trigonal MoTaS2Te2 (#156) by r2SCAN+rVV10 (remark: doubtful) => DOS near E_F (about ±0.4 eV) 0.419 states/eV per atom